Simulation summary

* monoclinic LiSiS2 [P2/m]: r2SCAN meta-GGA formation energy -1.02 eV per atom
* monoclinic BaSr6Au3 [P2_1/m]: r2SCAN meta-GGA formation energy -0.47 eV per atom
* monoclinic Ba3Ga2Sn7 [P2/m]: r2SCAN meta-GGA formation energy -0.42 eV per atom
* tetragonal Mg4Pd5Sn [P4/mmm]: r2SCAN meta-GGA formation energy -0.65 eV per atom
* monoclinic C6H5N5 [Cc]: r2SCAN+rVV10 formation energy 0.09 eV per atom
* Ce3EuO4Br4 [P4mm]: r2SCAN+rVV10 formation energy -3.16 eV per atom
* triclinic KCu2VCl8 [P-1]: r2SCAN+rVV10 formation energy -1.30 eV per atom
* tetragonal Cs2KFeOF5 [I4mm]: r2SCAN+U formation energy -2.63 eV per atom
* Fe9Rh3B4 [Pm]: r2SCAN meta-GGA formation energy -0.20 eV per atom
* triclinic HgAl2Te3S [P1]: r2SCAN+rVV10 formation energy -0.57 eV per atom
* tetragonal Mg2Ir5PtB2 [P4/mbm]: r2SCAN meta-GGA formation energy -0.38 eV per atom
* triclinic BaSrGdNbO6 [P-1]: r2SCAN meta-GGA formation energy -3.33 eV per atom
* RbVO(P2O7) [P21/c]: r2SCAN meta-GGA formation energy -2.45 eV per atom
* Ca3PtCu [Pmmn]: r2SCAN meta-GGA formation energy -0.48 eV per atom
* orthorhombic CaMg6Ag6 [Immm]: r2SCAN meta-GGA formation energy -0.17 eV per atom
* trigonal La2Ni4InGa [P-3m1]: r2SCAN meta-GGA formation energy -0.41 eV per atom